- ZrAl (space group P6mm): DFT (r2SCAN) formation energy per atom -0.4 eV per atom [experiment: ZrAl (Cmcm): formation enthalpy -85 kJ/mol]